According to transition-state theory on ωB97M-V//r²SCAN+rVV10, the reaction O-H* + Ta(NMe2)5 → O-Ta(NMe2)4* + HNMe2 (Ta(NMe2)5 = pentakis(dimethylamido)tantalum) at a full inhibitor layer of acetic acid (bound by AcOH + OH* → C2H3O2* + H2O; 0.7 per nm²) on methylated amorphous SiO2 (a model of SiOCH), with 2.8 Si-CH3 and 1.4 OH per nm² (1.45 nm² cell, gas at 10 Pa) (remark: not checked against measurements; one patch of a glass that a learned potential made; the slab may have a lower form; with estimated vibrations) has a log10 of the net turnover frequency in s⁻¹ at 150 °C, neglecting competing reactions of -5.3, a log10 of the net turnover frequency in s⁻¹ at 250 °C, neglecting competing reactions of -4.7 and a log10 of the net turnover frequency in s⁻¹ at 350 °C, neglecting competing reactions of -4.2. At the transition-state theory on r²SCAN+rVV10 level, the reaction MoO2Cl2 → MoO2Cl* + Cl* on Ru(0001), with a quarter layer of O in hcp hollows (2×2) (1.01 nm² cell, gas at 10 Pa) (remark: this method missed its lab check on sticking probabilities; an upper limit; no saddle was found) shows a log10 of the net turnover frequency in s⁻¹ at 150 °C, neglecting competing reactions of 4.3, a log10 of the net turnover frequency in s⁻¹ at 250 °C, neglecting competing reactions of 4.2, a log10 of the net turnover frequency in s⁻¹ at 350 °C, neglecting competing reactions of 4.2 and a log10 of the net turnover frequency in s⁻¹ at 450 °C, neglecting competing reactions of 4.1. According to transition-state theory on r²SCAN+rVV10, the reaction N-H* + Ru(tmm)(CO)3 → N-Ru(CO)3(tmm·H)* (Ru(tmm)(CO)3 = tricarbonyl(trimethylenemethane)ruthenium) on amorphous Si₃N₄ bearing 4.3 fluorine atoms and 4.3 NH groups per square nanometer (1.16 nm² supercell, gas pressure 10 Pa) (remark: this method missed its lab check on sticking probabilities; its edge-sharing tetrahedra may be unusually reactive; one patch of a glass that a learned potential made; the product can fall back, so it assumes a further step that takes 1 s; the saddle may be that of another motion; the slab has a lower form) has a log10 of the net turnover frequency in s⁻¹ at 150 °C, neglecting competing reactions of -10.7, a log10 of the net turnover frequency in s⁻¹ at 250 °C, neglecting competing reactions of -10.9, a log10 of the net turnover frequency in s⁻¹ at 350 °C, neglecting competing reactions of -11.3 and a log10 of the net turnover frequency in s⁻¹ at 450 °C, neglecting competing reactions of -11.6. According to transition-state theory on optB88-vdW//r²SCAN+rVV10, the reaction AlEt3 → AlEt2* + Et* (AlEt3 = triethylaluminium) on clean W(110) surface (1.13 nm² supercell, gas pressure 10 Pa) (remark: r2SCAN+rVV10 missed its lab check on sticking probabilities; a lower path may exist; a lower, reacted state exists; the saddle may be that of another motion) has a log10 of the net turnover frequency in s⁻¹ at 150 °C, neglecting competing reactions of 4.4, a log10 of the net turnover frequency in s⁻¹ at 250 °C, neglecting competing reactions of 4.3, a log10 of the net turnover frequency in s⁻¹ at 350 °C, neglecting competing reactions of 4.0 and a log10 of the net turnover frequency in s⁻¹ at 450 °C, neglecting competing reactions of 2.9. According to transition-state theory on ωB97M-V//r²SCAN+rVV10, the reaction [C6H6N]* + GaMe3 → Me* + [C6H6N]GaMe2 (GaMe3 = trimethylgallium) at a full inhibitor layer of aniline (bound by aniline + OH* → C6H6N* + H2O; 4.5 per nm²) on amorphous Al2O3 with 7.2 OH per nm² (1.11 nm² cell, gas at 10 Pa) (remark: not checked against measurements; from a constrained structure, not a true saddle; one patch of a glass that a learned potential made; the slab has a lower form; with estimated vibrations) has a log10 of the net turnover frequency in s⁻¹ at 150 °C, neglecting competing reactions of -27.4, a log10 of the net turnover frequency in s⁻¹ at 250 °C, neglecting competing reactions of -22.8 and a log10 of the net turnover frequency in s⁻¹ at 350 °C, neglecting competing reactions of -19.7.